Calculated properties

When a tin-for-indium substitution (site 1 of 3) in GaIn6Sb7 (C2/m, no. 12) (1 out of 18) is calculated with HSE06 hybrid DFT, the electronic DOS in a window of about ±0.4 eV centered on the Fermi energy is 0.523 states/eV per atom.
We ran DFT (PBEsol) on a calcium-for-rhodium substitution in L12 Rh3Ti (1 out of 24) and found that its electronic DOS in a window of about ±0.4 eV centered on the Fermi energy is 0.873 states/eV per atom.
We ran r2SCAN meta-GGA on Cu8FeBe7 (Fd-3m, no. 227) (dopants far apart) and found that its electronic DOS in a window of about ±0.4 eV centered on the Fermi energy is 0.332 states/eV per atom, its degree of spin polarisation around EF is -24.69 %, its M_tot per cell is 5.535 Bohr magnetons and its largest local magnetic moment (spin contribution) is 2.763 Bohr magnetons.
When face-centered cubic Rh is calculated with DFT (PBEsol), the electronic DOS in a window of about ±0.4 eV centered on the Fermi energy is 1.370 states/eV per atom.
We ran HSE06 hybrid DFT on a cadmium-for-aluminum substitution in AlGa4AsSb4 (R3m, no. 160) (1 out of 4) and found that its electronic DOS in a window of about ±0.4 eV centered on the Fermi energy is 0.118 states/eV per atom.
When a selenium-for-tellurium substitution (site 2 of 2) in La6GeTe3S2 (C2/m, no. 12) (1 out of 9) is calculated with HSE06 hybrid DFT, the electronic DOS in a window of about ±0.4 eV centered on the Fermi energy is 0.364 states/eV per atom.
When Pt3Ta2S2Se8 (P-1, no. 2) is calculated with r2SCAN+rVV10, the electronic DOS in a window of about ±0.4 eV centered on the Fermi energy is 0.285 states/eV per atom.
When Al4Ru5Ta (P-1, no. 2) is calculated with r2SCAN+SOC, the electronic DOS in a window of about ±0.4 eV centered on the Fermi energy is 0.577 states/eV per atom.
When a neutral missing hafnium atom (6-fold site) in Al2Ti3Hf2C3 (R3m, no. 160) (supercell size: 40 atoms) is calculated with r2SCAN meta-GGA, the electronic DOS in a window of about ±0.4 eV centered on the Fermi energy is 0.368 states/eV per atom.
We ran N12 on Sn2SSe2Te (Imm2) and found that its electronic DOS in a window of about ±0.4 eV centered on the Fermi energy is 0.211 states/eV per atom.
We ran BEEF-vdW on WMoNbTaSe8 (Pm, no. 6) (remark: doubtful: the cells may differ in a second way, such as a distortion that only some of them made, so their differences needn't come from the stated change) and found that its electronic DOS in a window of about ±0.4 eV centered on the Fermi energy is 0.386 states/eV per atom.
We ran rev-vdW-DF2 on Ti3Se4STe (Cm, no. 8) and found that its electronic DOS in a window of about ±0.4 eV centered on the Fermi energy is 0.413 states/eV per atom and its ΔH_mix relative to Ti3S5Te (P31m) and Ti3Se5Te (P31m) is -1.965 meV atom⁻¹.
When neutral antisite aluminum on the ruthenium sublattice (8-fold site) in Al4CuRu3 (Pmmm, no. 47) (supercell size: 32 atoms) is calculated with optPBE-vdW, the electronic DOS in a window of about ±0.4 eV centered on the Fermi energy is 0.318 states/eV per atom.
We ran r2SCAN meta-GGA on Os7Yb4Ge6 (Im-3m, no. 229) (remark: doubtful) and found that its electronic DOS in a window of about ±0.4 eV centered on the Fermi energy is 1.667 states/eV per atom.
When a neutral missing arsenic atom in Y8SbAs3Te4 (R-3m, no. 166) (supercell size: 32 atoms) is calculated with r2SCAN meta-GGA, the electronic DOS in a window of about ±0.4 eV centered on the Fermi energy is 0.419 states/eV per atom.
When Ga2Zn2Pt2Mg (R-3m, no. 166) is calculated with DFT (PBEsol), the electronic DOS in a window of about ±0.4 eV centered on the Fermi energy is 0.263 states/eV per atom.